According to DFT-r2SCAN, orthorhombic V2Mg3O8 in #64 has a magnetic moment per atom of 0.0 μB/atom. According to r2SCAN+rVV10, the (100) orthorhombic Pd2Se3 surface in #60 has a surface energy γ of 0.7 J/m2.